Calculated properties

phonons alone in r2SCAN, at 300 K gives Cu4Zn3Ga2 [R-3m] a r2SCAN electron mean free path at 300 K, including any spin-orbit correction of 13.9 nm and a phonon contribution to the electrical resistivity at 300 K of 7.00 μΩ·cm. r2SCAN gives SrSi₂O₅ [C2/c, monoclinic] a net magnetic moment μ of 0.0 μB per atom. r2SCAN predicts that barium diuranate (BaU₂O₇) [I4₁/amd, tetragonal] has a net magnetic moment μ of 0.0 μB per atom. r2SCAN gives ZnAl10O16 [R3m] a computed EP at the smallest direct gap of 1.56 eV. HSE06 predicts that K₈Bi₂Te [Immm, orthorhombic] has a computed band gap of 0.7 eV. HSE06 gives ZnBeTe₂ [I4̄2d, tetragonal] a computed minimum direct band gap of 2.83 eV. PBEsol predicts that Ru₃Os [P6₃/mmc, hexagonal] has a net magnetic moment μ of 0.0 μB per atom. r2SCAN, with independent particles gives Hf₃MnPt₁₂ [P4/mmm, tetragonal] an imaginary part of the film's refractive index at 365 nm of 3.43 and a film refractive index at 365 nm of 2.88. PBEsol gives the (101) surface of YMoC2 [Pnma] a work function φ of 2.5 eV. r2SCAN+U predicts that CsFeF₃ [C2/c, monoclinic] has a net magnetic moment μ of 0.3 μB per atom. Measurements on CsFeF3 (6H hexagonal perovskite, P63/mmc) find a saturation moment per atom of 0.262 μB (4.2 K). Boltzmann equation in r2SCAN predicts that rhombohedral BiAlO₃ has a proportion of κL due to wave-like phonon tunnelling at 300 K (Boltzmann equation, r2SCAN) of 12.38 %, a lattice thermal conductivity anisotropy ratio κ_max/κ_min at 300 K (BTE, r2SCAN) of 1.05, a minimum over directions of the lattice thermal conductivity κl at 300 K from r2SCAN Boltzmann transport of 4.59 W m⁻¹ K⁻¹, a mean fractional phonon linewidth at T = 300 K from r²SCAN Boltzmann transport calculations of 3.69 % and an isotropic average of the lattice thermal conductivity tensor at 300 K (Boltzmann transport, r2SCAN meta-GGA) of 4.66 W m⁻¹ K⁻¹. r2SCAN gives MnPd₇Ge₂ [I4/mmm, tetragonal] a formation energy from the elements of -0.5 eV/atom.